DFT results

Task: estimate the DFT-PBEsol result for a La₃Ni(100) slab (space group Pnma) (3.5-Å-thick slab).
Answer: surface energy 1.12 J/m²

Q: What does r2SCAN+D3(BJ) give for GaAlSe₃ (space group Cmc2₁)?
A: The volume is 22.8 A^3/atom.